Rh adatom on Rh(1 ML)/Cu(111), pseudomorphic
functional: DFT (PBEsol)
remark: not checked against measurements; the added element's arrangement is assumed
hopping diffusion barrier in the easiest direction: 0.079 eV

gas-phase dissociation MoCl(PMe3)2 → Mo(PMe3)2 + Cl
functional: r2SCAN-D4//ωB97X-D3(BJ)
remark: not checked against measurements
bond dissociation energy at 0 K: 5.23 eV

silicon (amorphous, hydrogenated, 10 at.% H, cell formula H12Si108), reaction Si-Si + H2 → Si-H + H-Si of one molecule with one Si-Si bond, one bond picked for low ETS, r = 2.34 Å, attacked Si coordination: 4 Si, leaving Si coordination: 4 Si at 93°/104°/139° to the bond
functional: PBE0-D3(BJ) on r2SCAN+rVV10 geometries
remark: a learned potential made the glass
calculated gap of the cell at Γ (before the molecule comes): 2.23 eV
calculated gap of the cell at Γ (with the molecule beside it, before it reacts): 2.22 eV
calculated gap of the cell at Γ (in the product): 2.21 eV

amorphous Si3N4 with 4.3 NH2 and 4.3 NH per nm², reaction N-H* + MoO2Cl2 → N-MoO2Cl* + HCl at a full inhibitor layer of phenol (bound by phenol → C6H5O* + H*; 1.7 per nm²), less one molecule per cell,, 1.16 nm² cell, gas at 10 Pa
functional: transition-state theory on HSE06-D3(BJ)//r2SCAN+rVV10
remark: not checked against measurements; its edge-sharing tetrahedra may be unusually reactive; one patch of a glass that a learned potential made; the slab has a lower form; with estimated vibrations
Arrhenius activation energy of the reaction from the adsorbed state (400 °C): 1.00 eV
log10 of the rate constant of the reaction from the adsorbed state in s⁻¹ (400 °C): 5.7
log10 of the reaction probability per collision (400 °C): -0.6

amorphous SiO2 with 4.1 OH per nm², 1-hexene adsorbed, 1.45 nm² cell
functional: transition-state theory on ωB97M-V//r2SCAN+rVV10
remark: not checked against measurements; one patch of a glass that a learned potential made; the slab has a lower form
Arrhenius activation energy of molecular desorption (250 °C): 0.74 eV
log10 of the rate constant of molecular desorption in s⁻¹ (150 °C): 8.5
log10 of the rate constant of molecular desorption in s⁻¹ (250 °C): 10.2
log10 of the rate constant of molecular desorption in s⁻¹ (350 °C): 11.4
log10 of the rate constant of molecular desorption in s⁻¹ (450 °C): 12.1

bixbyite In2O3 (Ia-3), vacancy-mediated Hf diffusion on the In sublattice, path: the lowest for long-range travel, charge -2
functional: DFT (PBEsol)
remark: not checked against measurements
migration barrier: 2.82 eV
migration volume (positive if pressure raises the barrier): -2.6 Å³
slope of the migration barrier with tensile biaxial strain in the (001) plane (minimum over orientations): -112 meV/%
slope of the migration barrier with tensile biaxial strain in the (001) plane (maximum over orientations): 136 meV/%
slope of the migration barrier with tensile strain under uniaxial stress along [110] (minimum over orientations): -67 meV/%
slope of the migration barrier with tensile strain under uniaxial stress along [110] (maximum over orientations): 105 meV/%

gas-phase reaction ZrCl4(PH3) → ZrCl4 + PH3
functional: a collision-limit estimate on ωB97M(2)//PBE0-D3(BJ)
remark: not checked against measurements
log10 of an upper bound on the high-pressure rate constant in s⁻¹ (200 °C): 12.3

osmium silicide (OsSi) (Pm-3m), substitutional Cl impurity at the Si site
functional: RPBE
remark: not checked against measurements
formation energy relative to that of Cl's most stable site (extreme Os-rich limit, where a native defect costs no energy): 0.00 eV
formation energy relative to that of Cl's most stable site (extreme Si-rich limit, where a native defect costs no energy): 1.74 eV
formation energy relative to that of Cl's most stable site (chemical potentials midway between their two extremes): 0.00 eV

amorphous HfO2 sandwiched between Ti3AlC(001) electrodes, Ti atom (bonded to 2 O at 2.02 to 2.54 Å, 1 C at 2.14 Å and 3 Al at 2.76 to 3.12 Å; in the electrode's outer plane) in a stack
functional: r2SCAN meta-GGA
remark: one small model of the interface; the stack's own moments are left out
Bader charge of Ti (ground state): 1.38 e

face-centered cubic Au, interstitial H, at the global minimum of its migration energy profile
functional: r2SCAN meta-GGA
remark: the same calculation in PBEsol missed its lab check
isotropic principal value of the elastic dipole (positive if it expands the crystal): 4.5 eV

lone manganese atom on a free-standing one-layer 1H-WSe2 membrane with one vacant Se column (two Se atoms missing)
functional: HSE06+rVV10 on r2SCAN+rVV10 geometries
remark: not checked against measurements; assumes that the spin changes freely
barrier to pass through the sheet from where it lands: 3.34 eV

amorphous In-Zn-O with In:Zn = 1:5, Zn atom (bonded to 4 O at 1.89 to 2.05 Å), pristine, quenched model 2
functional: HSE06 on r2SCAN geometries
remark: such values missed their lab check; a learned potential made the glass
quadrupole coupling C_Q of ⁶⁷Zn: -29.1 MHz